First-principles data

MgO [Fm-3m], H_{i}, charge +1, atom: Mg with 1 H at 1.93 Å and 6 O at 1.97 to 2.29 Å, 1.9 Å from the defect by r²SCAN ΔSCF (remark: such values missed their lab check, which had only other elements; the frozen core may make Mg's shifts 10 to 20% too large) -> Mg 2p core-level shift relative to the perfect crystal 0.69 eV, initial-state Mg 2p binding-energy shift with respect to the pristine crystal 0.72 eV, final-state relaxation contribution to the Mg 2p BE shift from the perfect-lattice value -0.03 eV